crystal  space group  system  lab value  theory  remark  result
LuY2Ni3Sb3 (11-20) surface  P3m1, No. 156  9.0 Å thin film  -  PBE  -  surface formation energy 1.25 J m-2
anatase-type ZrO2 (001) surface  I41/amd, No. 141  13.5 Å thin film  ZrO2 (phase not stated): electron affinity = 2.5 eV  LDA  -  conduction band minimum below the vacuum level 3.35 eV
K2CuAs (010) surface  Cmcm, No. 63  15.2 Å thin film  -  PBE+D3  -  calculated energy gap 0.00 eV
PdPtTe2  P-3m1  neutral Te-on-Pt antisite, 36-atom cell  -  PBEsol  -  average outward movement of the atoms coordinating the defect site 0.152 Å; greatest distance moved by any host atom 0.219 Å
Ba3SnO5  I4/mcm, No. 140  -  -  MACE-MPA-0+D3(BJ) (machine-learned potential)  -  Voigt–Reuss–Hill shear modulus 31.16 GPa; Young's modulus (Voigt–Reuss–Hill average) 80.74 GPa; C11 97.99 GPa; C12 36.17 GPa; C13 53.76 GPa; C33 118.6 GPa
Bi2Sb2SeTe5  Pm  sheet, 1 layer  -  r²SCAN+D3(BJ)  -  calculated direct band gap 1.257 eV
Pt2GeCO2  Pc  -  -  PBEsol  -  bulk modulus B 107 GPa
In2GaSb2As  Cm, No. 8  Al-on-Ga substitution, 1 of 6 replaced  -  PBE+D4  doubtful: it includes the strain energy of another functional's geometry  ΔE_sub -0.07 eV
HfO2  -  (001) slab, roughly 8 Å in thickness, outermost Hf sites occupied by Si  -  LDA  -  conduction band minimum below the vacuum level 4.16 eV
PbCdSeTe  R3m  -  -  PET-OMat-S (machine-learned potential)  -  mean atomic volume 29.3 Å³/atom
In2Ga5P7  Imm2, No. 44  neutral In vacancy, 28-atom supercell, referenced to the pure elements  -  r2SCAN  -  formation enthalpy 4.37 eV
Cd5HgS6  Pm, No. 6  neutral S vacancy (site 4 of 6), 24-atom supercell, referenced to the pure elements  -  MACE-MPA-0 (machine-learned potential)  -  formation enthalpy 2.04 eV
InGa3As4  R3m, No. 160  Fe-on-Ga substitution (site 2 of 3), 1 of 12 replaced  -  PBE  doubtful  lattice parameter c 40.70 Å
CsRbSn4Cl5Br5  P1, No. 1  -  -  LDA  -  mean atomic volume 28.2 Å³/atom
Rh2O3(II)-type In2O3 (100) surface  -  8.0 Å thin film  In2O3 (Ia-3): ionisation energy = 8.15 eV  PBEsol  -  ionisation energy 5.86 eV
InGaAlN3  P3m1  (11-20) surface, 4.9 Å film  -  PBE+D3  doubtful: it includes the strain energy of another functional's geometry  surface formation energy 1.80 J m-2